HSE run on In2O3 (Ia-3), Ca migration by the interstitial mechanism, bixbyite, charge +2 finished: migration barrier (in all three dimensions) = 1.34 eV
RPA+ on HSE06's orbitals run on rutile tin dioxide, migration of the Mo interstitial, q = +3, unpaired electrons: 3 (remark: At the lowest form or the saddle a carrier is only weakly bound, and spreads over much of the supercell; If the spin changes on the way, to 1 unpaired electrons, the barrier in r2SCAN could be as low as 1.38 eV; If the spin changes on the way, to 1 unpaired electrons, the barrier in HSE06 could be as low as 1.51 eV; HSE06's own value at that k-point differs by 0.45 eV from that with the cell's usual sampling, so the defect's levels disperse or its state differs; The program warned of gap_may_close; this method missed its lab check) finished: migration barrier (along [1 0 0]) = 1.82 eV
r²SCAN run on GaSb, Pt migration by the interstitial mechanism, zinc-blende, charge 0 finished: migration barrier (in all three dimensions) = 0.54 eV
r2SCAN+U on a learned potential's paths run on Ta2MnZn2O8 (C2/c), Zn vacancy diffusion, ion charge: 2, path: the easiest finished: migration barrier = 0.72 eV
HSE run on zincblende boron nitride, migration of the Be interstitial, q = +2 (remark: this method missed its lab check) finished: migration barrier (in all three dimensions) = 1.94 eV
r²SCAN run on WSe2, Ag migration by the interstitial mechanism, bulk 2H, charge +1 (remark: this method missed its lab check) finished: migration barrier (within the (0 0 1) plane) = 0.60 eV
r²SCAN run on β-silicon nitride, migration of the Mn interstitial, q = +2, unpaired electrons: 5 (remark: this method missed its lab check) finished: migration barrier (along [0 0 1]) = 0.02 eV
r²SCAN run on bixbyite yttrium oxide, migration of the S interstitial, q = +2 finished: migration barrier (in all three dimensions) = 1.25 eV
HSE run on α-quartz germanium dioxide, migration of the Al interstitial, q = +1 finished: migration barrier (in all three dimensions) = 2.70 eV
r2SCAN on a learned potential's paths run on MgF2 (I41/amd), Mg migration by the vacancy mechanism, charge: 2, path: the easiest finished: migration barrier = 0.76 eV
RPA+ on r2SCAN's orbitals run on hexagonal lanthanum oxide, migration of the H interstitial, q = +1 (remark: this method missed its lab check) finished: migration barrier (within the (0 0 1) plane) = 0.50 eV
HSE run on ordered zincblende SiGe, migration of the Na interstitial, q = +1 finished: migration barrier (in all three dimensions) = 1.09 eV
HSE run on 4H-silicon carbide, migration of the As interstitial, q = +1, unpaired electrons: 2 (remark: If the spin changes on the way, to 0 unpaired electrons, the barrier in HSE06 could be as low as 3.06 eV; this method missed its lab check) finished: migration barrier (within the (0 0 1) plane) = 3.19 eV
r²SCAN run on ZnTe, Mg migration by the interstitial mechanism, zinc-blende, charge +2 (remark: this method missed its lab check) finished: migration barrier (in all three dimensions) = 0.61 eV
HSE run on magnesium oxide, migration of the C interstitial, q = 0, unpaired electrons: 2 (remark: this method missed its lab check) finished: migration barrier (in all three dimensions) = 3.12 eV
r²SCAN run on HfO2 (Pca21), P migration by the interstitial mechanism, polar orthorhombic, charge +5 finished: migration barrier (along [0 0 1]) = 1.44 eV, upper bound on the migration barrier (within the (0 1 0) plane) = 1.93 eV, upper bound on the migration barrier (in all three dimensions) = 2.99 eV
RPA+ on r2SCAN's orbitals run on β-gallium oxide, O vacancy diffusion, q = +2 (remark: not checked against measurements) finished: migration barrier (one hop, over the second shortest distance, 2.65 Å) = 1.82 eV
r²SCAN run on SnO (P4/nmm), W migration by the interstitial mechanism, tetragonal, charge +2, unpaired electrons: 2 (remark: The search reached its limit of time before it had tried every likely hop, so a lower path is likelier than usual; r2SCAN's barrier changed by +0.36 eV from the smaller supercell to the larger, so it may not be converged in the cell's size; If the spin changes on the way, to 0 unpaired electrons, the barrier in r2SCAN could be as low as 2.15 eV; If the spin changes on the way, to 0 unpaired electrons, the barrier in HSE06 could be as low as 2.08 eV) finished: migration barrier (within the (0 0 1) plane) = 2.47 eV, upper bound on the migration barrier (in all three dimensions) = 2.56 eV
r²SCAN run on AlN, Ga migration by the interstitial mechanism, wurtzite, charge +1 (remark: this method missed its lab check) finished: migration barrier (within the (0 0 1) plane) = 0.33 eV
r²SCAN run on α-quartz silica, migration of the B interstitial, q = -1 (remark: The r2SCAN search in the smaller supercell gave a path whose top lies 0.4 eV above this path's highest saddle in that same cell; this method missed its lab check) finished: migration barrier (in all three dimensions) = 2.51 eV
RPA+ on r2SCAN's orbitals run on orthorhombic disilicon dinitride oxide, migration of the C interstitial, q = 0 (remark: At the highest saddle the closed shell isn't the lowest electronic state; this method missed its lab check) finished: migration barrier (in all three dimensions) = 3.62 eV
r2SCAN on a learned potential's paths run on Ru2SrO6 (P-31m), migration of the Sr interstitial, ion charge: 2, path: the easiest finished: migration barrier = 0.90 eV
HSE run on ZnSe (F-43m), Be migration by the vacancy mechanism, zinc-blende, on Zn's site, paired with a vacancy of Zn, charge -2 finished: migration barrier (in all three dimensions) = 1.69 eV, top of the highest hop in which the guest moves = 1.69 eV
r²SCAN run on ordered crystalline IGZO, migration of the Ca interstitial, q = +2 (remark: this method missed its lab check) finished: migration barrier (along [0 1 0]) = 1.50 eV